First-principles data

non-crystalline Co72Ta12B11Fe5; DFT-r2SCAN (remark: a learned potential made the glass; this method failed its lab check); vibrational thermal conductivity κ_vib (300 K) 0.76 W/(m K)